DFT results

Crystal; Case; Theory; Remark; Result
reaction Mo((CH3)3CN)2(N(CH3)2)2* → Mo((CH3)3CN)2(CH3NCH2)(N(CH3)2)* + H* on Mo(110) precovered with 24.0 B per nm²; simulation cell of 1.75 nm² in the surface plane; r²SCAN+rVV10//rev-vdW-DF2; "the same calculation in rev-vdW-DF2 missed its lab check on clean surfaces' barriers; the barrier may be too high, as the path starts above the reactants' lowest state; the search may have missed a lower arrangement of the layer"; "Ea from the adsorbed reactant 1.78 eV; reverse barrier height, Eb,rev, from products at infinite separation on the surface 2.06 eV; transition-state energy relative to the gas-phase reactant -2.32 eV"
CH3CH(CH3)NCCHN(a) → CH3C(CH3)NCCHN(a) + H(a) on CoAl(110)-Al/Co; -; optB88-vdW//rev-vdW-DF2; the same calculation in rev-vdW-DF2 missed its lab check; Ea from the adsorbed reactant 0.81 eV
dissociation of adsorbed NH2N into adsorbed NH2 and N on Ru(10-11); -; rev-vdW-DF2; this method missed its lab check; Ea from the adsorbed reactant 0.54 eV
the reaction CH2C* → CHC* + H* on Ni(111); -; r²SCAN+rVV10//rev-vdW-DF2; the same calculation in rev-vdW-DF2 missed its lab check; Ea from the adsorbed reactant 0.75 eV
reaction Ti(N(CH3)2)Cl* → TiCl* + N(CH3)2* on Si-terminated C49-TiSi2(021) (axes a < c < b); -; optB88-vdW//rev-vdW-DF2; the same calculation in rev-vdW-DF2 missed its lab check; Ea from the adsorbed reactant 0.27 eV
the reaction TaCl5* → TaCl4* + Cl* on Si-terminated TaSi2(10-12); -; RPBE//rev-vdW-DF2; -; "Ea from the adsorbed reactant 0.24 eV; transition-state energy relative to the gas-phase reactant 0.18 eV"
reaction Ti(N(CH3)2)3(NH2)(Cp)* → Ti(N(CH3)2)2(NH2)(Cp)* + N(CH3)2* on N/Ti-terminated TiN(100); -; r²SCAN+rVV10//rev-vdW-DF2; the same calculation in rev-vdW-DF2 missed its lab check; Ea from the adsorbed reactant 0.66 eV
SiClF2(ads) → SiClF(ads) + F(ads) on Si-terminated NiSi2(111); -; rev-vdW-DF2; this method missed its lab check; Ea from the adsorbed reactant 1.00 eV
the reaction CHOH* → CH* + OH* on Mo/N-terminated β-Mo2N(001); -; RPBE//rev-vdW-DF2; "the program warned about an electronic state; the saddle has no imaginary mode on a rigid slab"; Ea from the adsorbed reactant 0.18 eV
the reaction CH3CCH* → CH3CC* + H* on Al/Ni-terminated NiAl(110) precovered with 12.8 Al per nm²; 0.94 nm² cell; rev-vdW-DF2; this method missed its lab check on clean surfaces' barriers; "Ea from the adsorbed reactant 1.86 eV; reverse barrier height, Eb,rev, from products at infinite separation on the surface 1.13 eV; transition-state energy relative to the gas-phase reactant 0.03 eV; transition-state destabilization relative to the clean surface, both energies referenced to the gas (positive = less stable) 0.70 eV"
dissociation of adsorbed CH3CH2NHCH3 into adsorbed CH3CHNHCH3 and H on Ir(111); -; rev-vdW-DF2; this method missed its lab check; "Ea from the adsorbed reactant 0.70 eV; transition-state energy relative to the gas-phase reactant -0.87 eV"
the reaction CCN* → C2* + N* on Ni/Si-terminated NiSi(111); -; rev-vdW-DF2; this method missed its lab check; Ea from the adsorbed reactant 1.67 eV